Simulation summary

| compound | functional | remark | result |
|---|---|---|---|
| (20-25)[1-210] symmetric tilt grain boundary in hcp Zr | r2SCAN meta-GGA | r2SCAN puts another bulk phase lower; may depend on the cell's size | radius of the largest empty sphere, measured to the nearest atom center 2.27 angstrom |
| dissociation of HfHF⁻ into HfH and F⁻ in the gas phase | ωB97M-V//ωB97X-D3(BJ) | not checked against measurements | dissociation energy at 0 K 4.08 eV |